DFT results

Crystal, Symmetry, Theory, Formation energy from the elements [eV atom⁻¹]
LaCoAl2, Cmcm, PBEsol, -0.49
BaY2SiO3N2, I4cm, r2SCAN+rVV10, -2.74
GaReO5, I-4, r2SCAN, -1.74
AgCd3InTeSe4, Cm, r2SCAN+rVV10, -0.56
Y2AlO4I, Pbcm, r2SCAN+rVV10, -3.32
Na2Si7As6, P21/m, r2SCAN+rVV10, -0.23
lead(IV) sulfide, P-3m1, r2SCAN+rVV10, -0.09
NaCdZn2GaSe4S, P212121, r2SCAN, -0.88